crystal	space group	system	functional	result
MgZn₃Sb₄	P2₁	temperature: 900, bands: hse06, carriers: holes, doping: 19	AMSET without the carriers' screening of phonons (r2SCAN's bands fitted to HSE06's, with spin-orbit coupling)	AMSET-calculated hole mobility μh at 900 K 77 cm²/(V s); AMSET hole mobility along the second-best axis at 900 K 54 cm²/(V s); relative contribution of polar optical phonons to hole scattering in the pure crystal at 900 K 95 %; polar optical phonon scattering rate of holes in the pure crystal at 900 K 55.6 per ps; AMSET-calculated mobility at 900 K for a hole concentration of 10¹⁹ cm⁻³ 70 cm²/(V s); p-type conductivity at p = 10¹⁹ cm⁻³ and 900 K (AMSET) 114 S/cm
KMgSb	P4/nmm	-	AMSET without the carriers' screening of phonons (r2SCAN's bands fitted to HSE06's, with spin-orbit coupling)	AMSET-calculated hole mobility μh at 900 K 5 cm²/(V s); maximum p-type power factor at 900 K from AMSET 6.5 μW/(cm K²); Seebeck coefficient calculated with AMSET at 900 K and a hole concentration of 10¹⁹ cm⁻³ 447 uV/K; figure of merit zT at 900 K and optimal hole doping, using an assumed value of κl 0.42; AMSET hole mobility along the second-best axis at 900 K 8 cm²/(V s); polar optical phonon scattering rate of holes in the pure crystal at 900 K 358.3 per ps
LiGa₆Si	Cmc2₁	-	AMSET without the carriers' screening of phonons (r2SCAN's bands fitted to HSE06's, with spin-orbit coupling)	AMSET-calculated hole mobility μh at 900 K 45 cm²/(V s); maximum p-type power factor at 900 K from AMSET 37.0 μW/(cm K²); Seebeck coefficient calculated with AMSET at 900 K and a hole concentration of 10¹⁹ cm⁻³ 424 uV/K; figure of merit zT at 900 K and optimal hole doping, using an assumed value of κl 1.51; AMSET hole mobility along the second-best axis at 900 K 49 cm²/(V s); polar optical phonon scattering rate of holes in the pure crystal at 900 K 73.6 per ps
Cu2HfSe3	C2/m	temperature: 900, bands: hse06, carriers: holes, doping: 19	AMSET without the carriers' screening of phonons (r2SCAN's bands fitted to HSE06's, with spin-orbit coupling)	AMSET-calculated hole mobility μh at 900 K 7 cm²/(V s); AMSET hole mobility along the second-best axis at 900 K 5 cm²/(V s); relative contribution of polar optical phonons to hole scattering in the pure crystal at 900 K 96 %; polar optical phonon scattering rate of holes in the pure crystal at 900 K 197.4 per ps; AMSET-calculated mobility at 900 K for a hole concentration of 10¹⁹ cm⁻³ 7 cm²/(V s); p-type conductivity at p = 10¹⁹ cm⁻³ and 900 K (AMSET) 10 S/cm
stannic selenide (SnSe₂)	Fd3̄m	temperature: 900, bands: hse06, carriers: holes, doping: 19	AMSET without the carriers' screening of phonons (r2SCAN's bands fitted to HSE06's, with spin-orbit coupling)	AMSET-calculated hole mobility μh at 900 K 3 cm²/(V s); AMSET hole mobility along the second-best axis at 900 K 3 cm²/(V s); relative contribution of polar optical phonons to hole scattering in the pure crystal at 900 K 89 %; polar optical phonon scattering rate of holes in the pure crystal at 900 K 412.5 per ps; AMSET-calculated mobility at 900 K for a hole concentration of 10¹⁹ cm⁻³ 3 cm²/(V s); p-type conductivity at p = 10¹⁹ cm⁻³ and 900 K (AMSET) 5 S/cm
Ag2MgGeTe4	I-4	-	AMSET without the carriers' screening of phonons (r2SCAN's bands fitted to HSE06's, with spin-orbit coupling)	AMSET-calculated hole mobility μh at 900 K 25 cm²/(V s); maximum p-type power factor at 900 K from AMSET 20.1 μW/(cm K²); Seebeck coefficient calculated with AMSET at 900 K and a hole concentration of 10¹⁹ cm⁻³ 439 uV/K; AMSET hole mobility along the second-best axis at 900 K 24 cm²/(V s); polar optical phonon scattering rate of holes in the pure crystal at 900 K 86.3 per ps; relative contribution of polar optical phonons to hole scattering in the pure crystal at 900 K 88 %
SiC	R-3m	temperature: 900, bands: hse06, carriers: holes, doping: 19	AMSET without the carriers' screening of phonons (r2SCAN's bands fitted to HSE06's, with spin-orbit coupling)	AMSET-calculated hole mobility μh at 900 K 72 cm²/(V s); AMSET hole mobility along the second-best axis at 900 K 76 cm²/(V s); relative contribution of polar optical phonons to hole scattering in the pure crystal at 900 K 84 %; polar optical phonon scattering rate of holes in the pure crystal at 900 K 58.1 per ps; AMSET-calculated mobility at 900 K for a hole concentration of 10¹⁹ cm⁻³ 51 cm²/(V s); p-type conductivity at p = 10¹⁹ cm⁻³ and 900 K (AMSET) 82 S/cm
CsAg₃S₂	P3̄m1	temperature: 900, bands: hse06, carriers: holes, doping: 19	AMSET without the carriers' screening of phonons (r2SCAN's bands fitted to HSE06's, with spin-orbit coupling)	AMSET-calculated hole mobility μh at 900 K 3 cm²/(V s); AMSET hole mobility along the second-best axis at 900 K 4 cm²/(V s); relative contribution of polar optical phonons to hole scattering in the pure crystal at 900 K 98 %; polar optical phonon scattering rate of holes in the pure crystal at 900 K 619.7 per ps; AMSET-calculated mobility at 900 K for a hole concentration of 10¹⁹ cm⁻³ 3 cm²/(V s); p-type conductivity at p = 10¹⁹ cm⁻³ and 900 K (AMSET) 5 S/cm
disilicon carbide (Si₂C)	P4₂/ncm	temperature: 900, bands: hse06, carriers: holes, doping: 19	AMSET without the carriers' screening of phonons (r2SCAN's bands fitted to HSE06's, with spin-orbit coupling)	AMSET-calculated hole mobility μh at 900 K 137 cm²/(V s); AMSET hole mobility along the second-best axis at 900 K 131 cm²/(V s); relative contribution of polar optical phonons to hole scattering in the pure crystal at 900 K 94 %; polar optical phonon scattering rate of holes in the pure crystal at 900 K 27.0 per ps; AMSET-calculated mobility at 900 K for a hole concentration of 10¹⁹ cm⁻³ 71 cm²/(V s); p-type conductivity at p = 10¹⁹ cm⁻³ and 900 K (AMSET) 113 S/cm
Ba₃LaBi₃	R3c	temperature: 900, bands: hse06, carriers: holes, doping: 19	AMSET without the carriers' screening of phonons (r2SCAN's bands fitted to HSE06's, with spin-orbit coupling)	AMSET-calculated hole mobility μh at 900 K 43 cm²/(V s); AMSET hole mobility along the second-best axis at 900 K 42 cm²/(V s); relative contribution of polar optical phonons to hole scattering in the pure crystal at 900 K 98 %; polar optical phonon scattering rate of holes in the pure crystal at 900 K 156.9 per ps; AMSET-calculated mobility at 900 K for a hole concentration of 10¹⁹ cm⁻³ 40 cm²/(V s); p-type conductivity at p = 10¹⁹ cm⁻³ and 900 K (AMSET) 84 S/cm
In₄S₃	C2/m	temperature: 900, bands: hse06, carriers: holes, doping: 19	AMSET without the carriers' screening of phonons (r2SCAN's bands fitted to HSE06's, with spin-orbit coupling)	AMSET-calculated hole mobility μh at 900 K 0.0 cm²/(V s); AMSET hole mobility along the second-best axis at 900 K 0.0 cm²/(V s); relative contribution of polar optical phonons to hole scattering in the pure crystal at 900 K 96 %; polar optical phonon scattering rate of holes in the pure crystal at 900 K 1516.1 per ps; AMSET-calculated mobility at 900 K for a hole concentration of 10¹⁹ cm⁻³ 0.0 cm²/(V s); p-type conductivity at p = 10¹⁹ cm⁻³ and 900 K (AMSET) 0.00 S/cm
La₃Cu₃Bi₄	I4̄3d	temperature: 900, bands: hse06, carriers: holes, doping: 19	AMSET without the carriers' screening of phonons (r2SCAN's bands fitted to HSE06's, with spin-orbit coupling)	AMSET-calculated hole mobility μh at 900 K 62 cm²/(V s); AMSET hole mobility along the second-best axis at 900 K 62 cm²/(V s); relative contribution of polar optical phonons to hole scattering in the pure crystal at 900 K 94 %; polar optical phonon scattering rate of holes in the pure crystal at 900 K 32.7 per ps; AMSET-calculated mobility at 900 K for a hole concentration of 10¹⁹ cm⁻³ 60 cm²/(V s); p-type conductivity at p = 10¹⁹ cm⁻³ and 900 K (AMSET) 484 S/cm
Y₃GaTe₆	Cmc2₁	temperature: 900, bands: hse06, carriers: holes, doping: 19	AMSET without the carriers' screening of phonons (r2SCAN's bands fitted to HSE06's, with spin-orbit coupling)	AMSET-calculated hole mobility μh at 900 K 8 cm²/(V s); AMSET hole mobility along the second-best axis at 900 K 5 cm²/(V s); relative contribution of polar optical phonons to hole scattering in the pure crystal at 900 K 95 %; polar optical phonon scattering rate of holes in the pure crystal at 900 K 262.3 per ps; AMSET-calculated mobility at 900 K for a hole concentration of 10¹⁹ cm⁻³ 7 cm²/(V s); p-type conductivity at p = 10¹⁹ cm⁻³ and 900 K (AMSET) 11 S/cm
Sn₂Sb₂Se₅	P3̄m1	temperature: 900, bands: hse06, carriers: holes, doping: 19	AMSET without the carriers' screening of phonons (r2SCAN's bands fitted to HSE06's, with spin-orbit coupling)	AMSET-calculated hole mobility μh at 900 K 11 cm²/(V s); AMSET hole mobility along the second-best axis at 900 K 12 cm²/(V s); relative contribution of polar optical phonons to hole scattering in the pure crystal at 900 K 86 %; polar optical phonon scattering rate of holes in the pure crystal at 900 K 228.3 per ps; AMSET-calculated mobility at 900 K for a hole concentration of 10¹⁹ cm⁻³ 11 cm²/(V s); p-type conductivity at p = 10¹⁹ cm⁻³ and 900 K (AMSET) 41 S/cm
YGeSbTe₄	Cm	-	AMSET without the carriers' screening of phonons (r2SCAN's bands fitted to HSE06's, with spin-orbit coupling)	AMSET-calculated hole mobility μh at 900 K 10 cm²/(V s); maximum p-type power factor at 900 K from AMSET 7.2 μW/(cm K²); Seebeck coefficient calculated with AMSET at 900 K and a hole concentration of 10¹⁹ cm⁻³ 395 uV/K; figure of merit zT at 900 K and optimal hole doping, using an assumed value of κl 0.47; AMSET hole mobility along the second-best axis at 900 K 10 cm²/(V s); polar optical phonon scattering rate of holes in the pure crystal at 900 K 230.4 per ps
Ag2HgGeS4	I-42m	temperature: 900, bands: hse06, carriers: holes, doping: 19	AMSET without the carriers' screening of phonons (r2SCAN's bands fitted to HSE06's, with spin-orbit coupling)	AMSET-calculated hole mobility μh at 900 K 2 cm²/(V s); AMSET hole mobility along the second-best axis at 900 K 2 cm²/(V s); relative contribution of polar optical phonons to hole scattering in the pure crystal at 900 K 91 %; polar optical phonon scattering rate of holes in the pure crystal at 900 K 503.1 per ps; AMSET-calculated mobility at 900 K for a hole concentration of 10¹⁹ cm⁻³ 2 cm²/(V s); p-type conductivity at p = 10¹⁹ cm⁻³ and 900 K (AMSET) 4 S/cm
Na₅SrNbP₄	Cmc2₁	temperature: 900, bands: hse06, carriers: holes, doping: 19	AMSET without the carriers' screening of phonons (r2SCAN's bands fitted to HSE06's, with spin-orbit coupling)	AMSET-calculated hole mobility μh at 900 K 0.0 cm²/(V s); AMSET hole mobility along the second-best axis at 900 K 0.0 cm²/(V s); relative contribution of polar optical phonons to hole scattering in the pure crystal at 900 K 90 %; polar optical phonon scattering rate of holes in the pure crystal at 900 K 799.7 per ps; AMSET-calculated mobility at 900 K for a hole concentration of 10¹⁹ cm⁻³ 0.0 cm²/(V s); p-type conductivity at p = 10¹⁹ cm⁻³ and 900 K (AMSET) 0.00 S/cm
FeAsP	Pmn21	temperature: 900, bands: hse06, carriers: holes, doping: 19	AMSET without the carriers' screening of phonons (r2SCAN's bands fitted to HSE06's, with spin-orbit coupling)	AMSET-calculated hole mobility μh at 900 K 24 cm²/(V s); AMSET hole mobility along the second-best axis at 900 K 17 cm²/(V s); relative contribution of polar optical phonons to hole scattering in the pure crystal at 900 K 94 %; polar optical phonon scattering rate of holes in the pure crystal at 900 K 80.7 per ps; AMSET-calculated mobility at 900 K for a hole concentration of 10¹⁹ cm⁻³ 22 cm²/(V s); p-type conductivity at p = 10¹⁹ cm⁻³ and 900 K (AMSET) 36 S/cm
SrGa₂P₂	P2/m	temperature: 900, bands: hse06, carriers: holes, doping: 19	AMSET without the carriers' screening of phonons (r2SCAN's bands fitted to HSE06's, with spin-orbit coupling)	AMSET-calculated hole mobility μh at 900 K 21 cm²/(V s); AMSET hole mobility along the second-best axis at 900 K 17 cm²/(V s); relative contribution of polar optical phonons to hole scattering in the pure crystal at 900 K 96 %; polar optical phonon scattering rate of holes in the pure crystal at 900 K 155.0 per ps; AMSET-calculated mobility at 900 K for a hole concentration of 10¹⁹ cm⁻³ 19 cm²/(V s); p-type conductivity at p = 10¹⁹ cm⁻³ and 900 K (AMSET) 30 S/cm
ThIrSb	F4̄3m	temperature: 900, bands: hse06, carriers: holes, doping: 19	AMSET without the carriers' screening of phonons (r2SCAN's bands fitted to HSE06's, with spin-orbit coupling)	AMSET-calculated hole mobility μh at 900 K 28 cm²/(V s); AMSET hole mobility along the second-best axis at 900 K 28 cm²/(V s); relative contribution of polar optical phonons to hole scattering in the pure crystal at 900 K 87 %; polar optical phonon scattering rate of holes in the pure crystal at 900 K 79.8 per ps; AMSET-calculated mobility at 900 K for a hole concentration of 10¹⁹ cm⁻³ 26 cm²/(V s); p-type conductivity at p = 10¹⁹ cm⁻³ and 900 K (AMSET) 41 S/cm
Si₂TeS	P1	temperature: 900, bands: hse06, carriers: holes, doping: 19	AMSET without the carriers' screening of phonons (r2SCAN's bands fitted to HSE06's, with spin-orbit coupling)	AMSET-calculated hole mobility μh at 900 K 7 cm²/(V s); AMSET hole mobility along the second-best axis at 900 K 4 cm²/(V s); relative contribution of polar optical phonons to hole scattering in the pure crystal at 900 K 85 %; polar optical phonon scattering rate of holes in the pure crystal at 900 K 185.4 per ps; AMSET-calculated mobility at 900 K for a hole concentration of 10¹⁹ cm⁻³ 7 cm²/(V s); p-type conductivity at p = 10¹⁹ cm⁻³ and 900 K (AMSET) 11 S/cm
LiTiRhSi	F4̄3m	temperature: 900, bands: hse06, carriers: holes, doping: 19	AMSET without the carriers' screening of phonons (r2SCAN's bands fitted to HSE06's, with spin-orbit coupling)	AMSET-calculated hole mobility μh at 900 K 9 cm²/(V s); AMSET hole mobility along the second-best axis at 900 K 9 cm²/(V s); relative contribution of polar optical phonons to hole scattering in the pure crystal at 900 K 91 %; polar optical phonon scattering rate of holes in the pure crystal at 900 K 140.3 per ps; AMSET-calculated mobility at 900 K for a hole concentration of 10¹⁹ cm⁻³ 8 cm²/(V s); p-type conductivity at p = 10¹⁹ cm⁻³ and 900 K (AMSET) 13 S/cm
In₂GeS	Pna2₁	temperature: 900, bands: hse06, carriers: holes, doping: 19	AMSET without the carriers' screening of phonons (r2SCAN's bands fitted to HSE06's, with spin-orbit coupling)	AMSET-calculated hole mobility μh at 900 K 3 cm²/(V s); AMSET hole mobility along the second-best axis at 900 K 3 cm²/(V s); relative contribution of polar optical phonons to hole scattering in the pure crystal at 900 K 93 %; polar optical phonon scattering rate of holes in the pure crystal at 900 K 222.1 per ps; AMSET-calculated mobility at 900 K for a hole concentration of 10¹⁹ cm⁻³ 2 cm²/(V s); p-type conductivity at p = 10¹⁹ cm⁻³ and 900 K (AMSET) 4 S/cm
PaCoSn	F4̄3m	temperature: 900, bands: hse06, carriers: holes, doping: 19	AMSET without the carriers' screening of phonons (r2SCAN's bands fitted to HSE06's, with spin-orbit coupling)	AMSET-calculated hole mobility μh at 900 K 29 cm²/(V s); AMSET hole mobility along the second-best axis at 900 K 29 cm²/(V s); relative contribution of polar optical phonons to hole scattering in the pure crystal at 900 K 96 %; polar optical phonon scattering rate of holes in the pure crystal at 900 K 80.3 per ps; AMSET-calculated mobility at 900 K for a hole concentration of 10¹⁹ cm⁻³ 28 cm²/(V s); p-type conductivity at p = 10¹⁹ cm⁻³ and 900 K (AMSET) 79 S/cm
PdAu₂Si₂Se₆	Pbam	temperature: 900, bands: hse06, carriers: holes, doping: 19	AMSET without the carriers' screening of phonons (r2SCAN's bands fitted to HSE06's, with spin-orbit coupling)	AMSET-calculated hole mobility μh at 900 K 7 cm²/(V s); AMSET hole mobility along the second-best axis at 900 K 5 cm²/(V s); relative contribution of polar optical phonons to hole scattering in the pure crystal at 900 K 76 %; polar optical phonon scattering rate of holes in the pure crystal at 900 K 127.9 per ps; AMSET-calculated mobility at 900 K for a hole concentration of 10¹⁹ cm⁻³ 5 cm²/(V s); p-type conductivity at p = 10¹⁹ cm⁻³ and 900 K (AMSET) 9 S/cm
CsGaP2	P21/c	-	AMSET without the carriers' screening of phonons (r2SCAN's bands fitted to HSE06's, with spin-orbit coupling)	AMSET-calculated hole mobility μh at 900 K 1 cm²/(V s); maximum p-type power factor at 900 K from AMSET 9.8 μW/(cm K²); Seebeck coefficient calculated with AMSET at 900 K and a hole concentration of 10¹⁹ cm⁻³ 639 uV/K; figure of merit zT at 900 K and optimal hole doping, using an assumed value of κl 0.72; AMSET hole mobility along the second-best axis at 900 K 2 cm²/(V s); polar optical phonon scattering rate of holes in the pure crystal at 900 K 409.8 per ps
KGaAs₄	Pnma	temperature: 900, bands: hse06, carriers: holes, doping: 19	AMSET without the carriers' screening of phonons (r2SCAN's bands fitted to HSE06's, with spin-orbit coupling)	AMSET-calculated hole mobility μh at 900 K 8 cm²/(V s); AMSET hole mobility along the second-best axis at 900 K 8 cm²/(V s); relative contribution of polar optical phonons to hole scattering in the pure crystal at 900 K 90 %; polar optical phonon scattering rate of holes in the pure crystal at 900 K 179.4 per ps; AMSET-calculated mobility at 900 K for a hole concentration of 10¹⁹ cm⁻³ 7 cm²/(V s); p-type conductivity at p = 10¹⁹ cm⁻³ and 900 K (AMSET) 11 S/cm
WFeGe	F4̄3m	temperature: 900, bands: hse06, carriers: holes, doping: 19	AMSET without the carriers' screening of phonons (r2SCAN's bands fitted to HSE06's, with spin-orbit coupling)	AMSET-calculated hole mobility μh at 900 K 25 cm²/(V s); AMSET hole mobility along the second-best axis at 900 K 25 cm²/(V s); relative contribution of polar optical phonons to hole scattering in the pure crystal at 900 K 92 %; polar optical phonon scattering rate of holes in the pure crystal at 900 K 71.8 per ps; AMSET-calculated mobility at 900 K for a hole concentration of 10¹⁹ cm⁻³ 24 cm²/(V s); p-type conductivity at p = 10¹⁹ cm⁻³ and 900 K (AMSET) 40 S/cm
Pb3O4	P42/mbc	-	AMSET without the carriers' screening of phonons (r2SCAN's bands fitted to HSE06's, with spin-orbit coupling)	AMSET-calculated hole mobility μh at 900 K 1 cm²/(V s); maximum p-type power factor at 900 K from AMSET 3.2 μW/(cm K²); Seebeck coefficient calculated with AMSET at 900 K and a hole concentration of 10¹⁹ cm⁻³ 552 uV/K; figure of merit zT at 900 K and optimal hole doping, using an assumed value of κl 0.26; AMSET hole mobility along the second-best axis at 900 K 1 cm²/(V s); polar optical phonon scattering rate of holes in the pure crystal at 900 K 838.0 per ps
Pb₂SeS	R3̄m	temperature: 900, bands: hse06, carriers: holes, doping: 19	AMSET without the carriers' screening of phonons (r2SCAN's bands fitted to HSE06's, with spin-orbit coupling)	AMSET-calculated hole mobility μh at 900 K 60 cm²/(V s); AMSET hole mobility along the second-best axis at 900 K 62 cm²/(V s); relative contribution of polar optical phonons to hole scattering in the pure crystal at 900 K 97 %; polar optical phonon scattering rate of holes in the pure crystal at 900 K 161.8 per ps; AMSET-calculated mobility at 900 K for a hole concentration of 10¹⁹ cm⁻³ 57 cm²/(V s); p-type conductivity at p = 10¹⁹ cm⁻³ and 900 K (AMSET) 106 S/cm
TlCu₃S₂	Pbcn	-	AMSET without the carriers' screening of phonons (r2SCAN's bands fitted to HSE06's, with spin-orbit coupling)	AMSET-calculated hole mobility μh at 900 K 5 cm²/(V s); maximum p-type power factor at 900 K from AMSET 11.0 μW/(cm K²); Seebeck coefficient calculated with AMSET at 900 K and a hole concentration of 10¹⁹ cm⁻³ 431 uV/K; figure of merit zT at 900 K and optimal hole doping, using an assumed value of κl 0.60; AMSET hole mobility along the second-best axis at 900 K 4 cm²/(V s); polar optical phonon scattering rate of holes in the pure crystal at 900 K 313.8 per ps
PaCoPb	F-43m	temperature: 900, bands: hse06, carriers: holes, doping: 19	AMSET without the carriers' screening of phonons (r2SCAN's bands fitted to HSE06's, with spin-orbit coupling)	AMSET-calculated hole mobility μh at 900 K 36 cm²/(V s); AMSET hole mobility along the second-best axis at 900 K 36 cm²/(V s); relative contribution of polar optical phonons to hole scattering in the pure crystal at 900 K 88 %; polar optical phonon scattering rate of holes in the pure crystal at 900 K 64.6 per ps; AMSET-calculated mobility at 900 K for a hole concentration of 10¹⁹ cm⁻³ 35 cm²/(V s); p-type conductivity at p = 10¹⁹ cm⁻³ and 900 K (AMSET) 107 S/cm